AgGa3Al(10-10) surface (P6_3mc), film thickness 5.1 Å by HSE (remark: doubtful: it includes the strain energy of another functional's geometry) => surface energy 0.58 J/m²
GaAl4AsSb4(100) surface (Imm2), film thickness 8.6 Å by r²SCAN+SOC (remark: doubtful: it includes the strain energy of another functional's geometry) => surface energy 0.63 J/m²
Mg2Ni3In (P63/mmc), (11-20) surface, 7.6 Å film by HSE12s (remark: doubtful: it includes the strain energy of another functional's geometry) => surface energy 1.22 J/m²
BaSrTe2 (R3m), (11-20) surface, 4.7 Å film by GGA-PBEsol => surface energy 0.48 J/m²
LaRhNiSi2(100) surface (P4/nmm), film thickness 6.1 Å by WC (remark: doubtful: it includes the strain energy of another functional's geometry) => surface energy 1.89 J/m²
TaAs(10-10) surface (P6_3/mmc), film thickness 8.7 Å by HSE (remark: doubtful: it includes the strain energy of another functional's geometry) => surface energy 1.70 J/m²
NpPt(010) surface (Cmcm), film thickness 10.3 Å by LDA => surface energy 1.39 J/m²
CaRuBN(100) surface (P4/nmm), film thickness 3.6 Å by HSEsol (remark: doubtful: it includes the strain energy of another functional's geometry) => surface energy 1.82 J/m²
ZrAu2(100) surface (I4/mmm), film thickness 5.3 Å by MACE-MPA-0 (machine-learned potential) => surface energy 1.51 J/m²
ScNi2Sb (Fm-3m), (110) surface, 8.7 Å film by LDA => surface energy 1.36 J/m²
Ti5Ru6Al(001) surface (Immm), film thickness 12.9 Å by r²SCAN => surface energy 2.92 J/m²
AgCd2AlS4(100) surface (I-42m), film thickness 14.3 Å by HSE03 (remark: doubtful: it includes the strain energy of another functional's geometry) => surface energy 0.63 J/m²
SrTl (Pm-3m), (110) surface, 14.2 Å film by r²SCAN+D3(BJ) => surface energy 0.69 J/m²
Ag4CuIn3 (P3m1), (11-20) surface, 7.7 Å film by GGA-PBEsol => surface energy 0.66 J/m²
Rh3Ni2CuAl6(001) surface (C2/m), film thickness 6.2 Å by r²SCAN => surface energy 1.74 J/m²
Cd5S2Se3(100) surface (I-4m2), film thickness 8.5 Å by r²SCAN => surface energy 0.39 J/m²
WMoAl2(110) surface (P4mm), film thickness 9.1 Å by HSE03+SOC (remark: doubtful: it includes the strain energy of another functional's geometry) => surface energy 2.07 J/m²
Ba2In(010) surface (Pnma), film thickness 5.8 Å by GGA-PBEsol => surface energy 0.37 J/m²
Au3AgSn3(0001) surface (R-3), film thickness 11.5 Å by HISS (remark: doubtful: it includes the strain energy of another functional's geometry) => surface energy 0.38 J/m²
Ti6Ga2C(111) surface (Fm-3m), film thickness 4.7 Å by r²SCAN (remark: doubtful: it includes the strain energy of another functional's geometry) => surface energy 1.82 J/m²
Ti2TaCo3 (P4/mmm), (101) surface, 11.0 Å film by EAM (force field) => surface energy 2.02 J/m²
Hf5ZrRu6(010) surface (Cmmm), film thickness 6.8 Å by optB88-vdW (remark: doubtful: it includes the strain energy of another functional's geometry) => surface energy 2.55 J/m²
MnFeAl2(110) surface (Fm-3m), film thickness 4.1 Å by MACE-MPA-0 (machine-learned potential) => surface energy 1.60 J/m²
HgZn3S3Te(11-20) surface (P3m1), film thickness 4.0 Å by PET-OMat-S (machine-learned potential) => surface energy 0.13 J/m²
MgLaAu2Zn2(11-20) surface (P-3m1), film thickness 4.5 Å by AM05 (remark: doubtful: it includes the strain energy of another functional's geometry) => surface energy 1.26 J/m²
KScSe2 (R-3m), (11-20) surface, 5.9 Å film by r²SCAN => surface energy 0.63 J/m²
Pt (I4/mmm), (110) surface, 11.9 Å film by SevenNet-l3i5 (machine-learned potential) => surface energy 1.34 J/m²; vs experiment: Pt (Fm-3m): mean surface energy = 2.28 J/m² (polycrystal)
Pt2NiAg(11-20) surface (R-3m), film thickness 6.8 Å by GGA-PBEsol => surface energy 2.03 J/m²
Rb2TcBr2I4(110) surface (C2/m), film thickness 12.3 Å by r²SCAN+D3(BJ) => surface energy 0.16 J/m²
SrLaAg2Ge2(11-20) surface (P-3m1), film thickness 6.8 Å by r²SCAN => surface energy 1.08 J/m²
SrSc4Zn5(110) surface (P4/mmm), film thickness 7.2 Å by r²SCAN => surface energy 1.13 J/m²
Ag4Cu(100) surface (Cmcm), film thickness 7.9 Å by EAM (force field) => surface energy 0.96 J/m²